Simulation summary

1. tetragonal Al₄Ni₂PtRu (P4mm), (110)-oriented surface, 8.5-Å-thick slab: r2SCAN mean distance to the nearest neighbour 2.476 Å, distance between the film's outermost nuclei 6.585 Å, shortest distance between two atoms 2.364 Å
2. Sc2InAl3N6 (Pmm2), Cd substituting for Al (site 3 of 3), 1 in 12: HSE06 substitution energy 6.09 eV
3. trigonal CrTl₂NaCl₆ (P3̄m1), (101̄0)-oriented surface, 11.9-Å-thick slab: r2SCAN ionization potential 6.60 eV
4. vanadium(IV) oxide(R), (001)-oriented surface, 4.2-Å-thick slab: LDA (remark: doubtful: the result may owe much to the strain of another method's geometry) work function 5.24 eV [expt.: VO2 (P21/c): work function = 4.81 eV]
5. orthorhombic IrCoNb₂ (Pmn2₁): PBEsol (remark: doubtful: the cell and its end members may not have kept one structure) energy of mixing from NbCo and NbIr in the Pnma structure 21.87 meV/atom
6. monoclinic Mo₄WS₄Se₆ (Cm), sheet, 2-layer slab: r2SCAN (remark: doubtful) ionization potential 5.60 eV
7. monoclinic Pb₅Mg₂S₅Se₂ (Cm), neutral sulfur vacancy (site 3 of 5), calculated in a cell of 42 atoms: r2SCAN calculated widest gap near the Fermi level 0.398 eV, calculated gap between filled and empty levels 0.398 eV
8. AlCu₄, (110) film, ~12 Å thick ({210} of the parent cubic lattice), outermost Cu replaced by Ir: optPBE-vdW density of states within about 0.2 eV of the Fermi level 0.467 states/eV per atom